DFT results

Q: What does r2SCAN meta-GGA give for NbMo₂N₃ (niobium molybdenum nitride) (P6̄m2) (+0.5% (101̄0) biaxial strain)?
A: The lattice constant c is 17.27 Å, the density is 8.756 g/cm³, the mean distance to the nearest neighbour is 2.193 Å, the shortest distance from Nb to its first shell of neighbours is 2.220 Å, the longest distance from Nb to its first shell of neighbours is 2.228 Å and the strain normal to the (10-10) plane is -0.428 %.